[HSE06] tetragonal YNbO4 [I41/a], W on Nb's site: E(0/-1) - E_VBM = 4.72 eV, E_CBM - E(0/-1) = 0.73 eV
[r2SCAN+rVV10] AuSnTe [P213]: EFG Vzz (Au) = -2.43 ×10²¹ V/m², ηQ(Au) = 0.00, Au NQCC (absolute value) = 32.2 MHz, highest nuclear quadrupole resonance frequency of gold = 16.1 MHz
[r2SCAN + SOC] Mg₁₅Mn [P-6m2]: MAE per unit volume = -0.014 MJ/m³
[r2SCAN+rVV10 with HSE06 band edges] Cmc2₁ Bi₂GeO₅ (100)/I-42m Cu₂HgGeS₄ (001) junction: conduction-band offset (film minus the substrate) = -0.63 eV
[r2SCAN] Sc8PtAl2 [Immm]: EFG Vzz (Pt) = 20.9 ×10²¹ V/m², ηQ(Pt) = 0.79
[r2SCAN+U] MgMnP2O7 [C2]: root-mean-square displacement of phosphorus atoms along a at 298 K = 0.063 angstrom, P rms displacement from equilibrium along b, ⟨u_b²⟩^(1/2), at 298 K = 0.068 angstrom, u_rms,∥c(P, 298 K) = 0.062 angstrom, root-mean-square displacement of oxygen atoms along a at 298 K = 0.093 angstrom, O rms displacement from equilibrium along b, ⟨u_b²⟩^(1/2), at 298 K = 0.092 angstrom, u_rms,∥c(O, 298 K) = 0.092 angstrom
[r2SCAN] Pd₂AgAu₃In₃ [P-62m]: EFG Vzz (Au) = 3.40 ×10²¹ V/m², ηQ(Au) = 0.35, Au NQCC (absolute value) = 45.0 MHz, highest nuclear quadrupole resonance frequency of gold = 23.0 MHz
[r2SCAN + SOC] Mn₂Pd₅Zn [Pbam]: orbital moment of Mn for c-axis magnetisation = 0.012 μ_B, orbital magnetic moment of manganese with spins along the a axis = 0.013 μ_B
[HSE06] stannite CuZn2InS4 [I-42m], Cu on Zn's site: E(0/-1) - E_VBM = 0.47 eV, E_CBM - E(0/-1) = 1.57 eV
[r2SCAN] L12 Pd₃Au [Pm-3m]: average spin moment ms per Pd site including the moments it induces = 0.18 μ_B
[r2SCAN] IrPt₂Sb₆ [P-31m]: EFG Vzz (Ir) = -11.8 ×10²¹ V/m², ηQ(Ir) = 0.00, Ir NQCC (absolute value) = 233 MHz, highest nuclear quadrupole resonance frequency of iridium = 117 MHz, EFG Vzz (Pt) = 6.05 ×10²¹ V/m², ηQ(Pt) = 0.00
[r2SCAN with HSE06 band edges] GeTa₂O₆ [Cc], W atom occupying a Ta lattice site (W(Ta)), 4a site at (0.33, 0.25, 0.03): emission linewidth at 300 K for hole capture by the 0 charge state = 0.64 eV
[r2SCAN] Ba₂GeSi₃O₁₀ [P2₁]: root-mean-square displacement of barium atoms along a at 298 K = 0.107 angstrom, Ba rms displacement from equilibrium along b, ⟨u_b²⟩^(1/2), at 298 K = 0.087 angstrom, u_rms,∥c(Ba, 298 K) = 0.094 angstrom, root-mean-square displacement of germanium atoms along a at 298 K = 0.086 angstrom, Ge rms displacement from equilibrium along b, ⟨u_b²⟩^(1/2), at 298 K = 0.079 angstrom, u_rms,∥c(Ge, 298 K) = 0.076 angstrom
[r2SCAN] Mg₅AuGa₂ [Pbam], 197Au Mössbauer effect: nuclear quadrupole splitting of Au = 0.89 mm/s, EFG Vzz (Au) = 7.59 ×10²¹ V/m², ηQ(Au) = 0.83
[r2SCAN+rVV10 with HSE06 band edges] 3R-MoS₂, Nb atom occupying a Mo lattice site (Nb(Mo)), Δμ at the growth limit of lowest defect ΔHf: formation energy (charge 0, Fermi level at VBM) = 0.12 eV, formation energy (charge -1, Fermi level at VBM) = 0.20 eV
[r2SCAN+U] Ni₀.₆₂₅Mg₀.₃₇₅WO₄ [P2/c], random solid solution: net spin magnetic moment per atom = 0.00 μ_B/atom
[r2SCAN shifted to the HSE06 gap] Ag(BF₄)Cl [P4/nmm]: long-wavelength refractive index = 3.05, index of refraction at 589 nm = 1.21
[r2SCAN] CrMnFeGe [I-4m2]: closest Cr–Fe contact distance = 2.67 angstrom, closest Cr–Mn contact distance = 2.67 angstrom, closest Mn–Ge contact distance = 2.67 angstrom
[r2SCAN+rVV10] P-4m2 AlInP₂ (001) [zincblende (100)]/Fm-3m YN (100) interface: interfacial work of separation = 1.71 J m⁻², shortest nearest-neighbor distance across the interface = 1.88 angstrom, interface dipole (ID) = 1.70 eV
[r2SCAN+rVV10] P2₁3 PtAl (111)/P-3m1 Pr₂O₂Se (0001) interface (remark: this method failed a lab check: work of separation): interfacial work of separation = 1.49 J m⁻²
[r2SCAN+rVV10] Im-3m Cr (100)/Cm B₄C (010) interface: shortest nearest-neighbor distance across the interface = 1.93 angstrom, interface dipole (ID) = -0.64 eV
[r2SCAN+U shifted to the HSE06 gap] RaLa3Ni2O8 [Amm2]: index of refraction at 589 nm = 1.74
[r2SCAN] Ba3Si6O9N4 [P3] (remark: signs depend on the cell's orientation): EO coefficient r11 = 0.11 pm/V
[r2SCAN] Ta₂Ni₃Ge [P6₃/mmc]: spin-wave exchange stiffness D = 865 meV Å², exchange stiffness coefficient = 13 pJ/m
[r2SCAN+rVV10] Sm₃Au₃Bi₄ [I-43d], T = 300 K: percentage contribution of four-phonon processes to the scattering of heat-carrying phonons = 5
[r2SCAN] scheelite-type NaReO₄, T = 300 K: median relaxation time of heat-carrying phonons = 2.8 ps
[HSE06] Pr₂Ti₂O₅S₂ [I4/mmm]: relaxation-time-normalized electrical conductivity of the undoped crystal parallel to the a axis at 900 K = 5.2e-05 ×10¹⁸ per Ω m s
[r2SCAN + SOC] TiNi₃Pt₄ [I4/mmm]: orbital moment of Ti for c-axis magnetisation = -0.023 μ_B, orbital moment of Pt for c-axis magnetisation = 0.045 μ_B, orbital magnetic moment of titanium with spins along the a axis = -0.012 μ_B, orbital magnetic moment of platinum with spins along the a axis = 0.049 μ_B
[r2SCAN] Sm₉Ga₄ [I4/m]: distance to the convex hull = 5 meV per atom
[r2SCAN with HSE06 band edges] zinc-blende ZnSe, interstitial Ti atom (Tiᵢ), Δμ at the growth limit of lowest defect ΔHf (remark: further charges may be stable): formation energy (charge +4, Fermi level at VBM) = -0.75 eV, formation energy (charge +3, Fermi level at VBM) = -0.58 eV
[r2SCAN] RbGaCr₂O₈ [C2/m], T = 300 K: median phonon scattering time for heat-carrying modes in the direction of poorest heat conduction = 4.8 ps
[r2SCAN] Ba3YIrO6 [R-3c]: EFG Vzz (Ir) = 3.94 ×10²¹ V/m², ηQ(Ir) = 0.00, Ir NQCC (absolute value) = 77.8 MHz, highest nuclear quadrupole resonance frequency of iridium = 38.9 MHz